Simulation summary

At the DFT-LDA level, Al2GaBN4 (space group Pm) shows a cell volume per atom of 9 Å³/atom. At the PET-OMAD-S (machine-learned potential) level, HfPbK2Te4 (space group P2/m) (at 1.5 GPa) shows a lowest Γ-point phonon frequency excluding acoustic modes (imaginary reported as negative) of 33.79 cm⁻¹. At the r2SCAN meta-GGA level, Zn3Ca3S5Se (space group P3m1) shows a formation energy of -1.5 eV atom⁻¹. According to DFT (PBEsol), VBi2O5 (space group Cmc21) has a cell volume per atom of 15 Å³/atom.